First-principles data

We ran PBE0-D3(BJ) on gaseous Cu(hfac)2(NCMe) (NCMe: acetonitrile, hfac: hexafluoroacetylacetonato) and found that its minimum Cu-O distance from the central atom to a ligand is 1.926 Å, its maximum Cu-O distance between the central atom and its ligands is 1.933 Å, its d(Cu-N), centre to ligand is 2.418 Å, its q_IAO of the central Cu is 1.32 e and its QTAIM charge on the central Cu is 1.31 e.
When Cu(111) under a methylated silica monolayer that faces it with 4 metal-bound oxygens per Si8O12 cell (a proxy for a low-k dielectric) is calculated with r2SCAN+rVV10 (remark: an idealized interface), the min. Cu–O distance, d_min is 2.04 Å, the min. Cu–Si distance, d_min is 3.15 Å, the work function including the monolayer's own dipole is 3.80 eV and the Bader charge of the monolayer per cell is -2.64 e.
When gaseous Cu(acac)(NH3) (name: (acetylacetonato)(ammine)copper) is calculated with ωB97X-D3(BJ), the shortest Cu–O bond length (central atom to ligand) is 1.890 Å, the center-to-ligand d_max(Cu–O) is 2.142 Å, the distance between the copper and nitrogen atoms is 1.975 Å, the smallest angle subtended at copper by its nitrogen and oxygen neighbours is 93 deg, the widest N–Cu–O angle is 170 deg and the angle O-Cu-O is 97 deg.
When gaseous Cu(acac)(NCMe) (name: (acetonitrile)(acetylacetonato)copper) is calculated with ωB97X-D3(BJ), the shortest Cu–O bond length (central atom to ligand) is 1.974 Å, the center-to-ligand d_max(Cu–O) is 1.993 Å, the distance between the copper and nitrogen atoms is 1.877 Å, the smallest angle subtended at copper by its nitrogen and oxygen neighbours is 130 deg, the widest N–Cu–O angle is 135 deg and the angle O-Cu-O is 96 deg.
When gaseous Cu(acac)(py) (acac: acetylacetonato, py: pyridine) is calculated with PBE0-D3(BJ), the minimum Cu-O distance from the central atom to a ligand is 1.865 Å, the maximum Cu-O distance between the central atom and its ligands is 2.144 Å, the d(Cu-N), centre to ligand is 1.891 Å, the q_IAO of the central Cu is 0.66 e and the QTAIM charge on the central Cu is 0.67 e.